formula, space group, theory, result
hexagonal GaZnTi6, #187, r²SCAN, cell volume per atom 16.8 Å^3/atom
perovskite strontium hafnium sulfide, #62, "r2SCAN, averaged at 300 K, over all directions", ⟨mh*⟩ 0.68 mₑ